Simulation summary

optB86b-vdW run on BiLi2SeBr3 (space group R3m) finished: mean atomic volume = 27.8 Å^3/atom
HSE06 run on LuNaKF5 (space group C222_1) finished: calculated smallest direct gap = 8.99 eV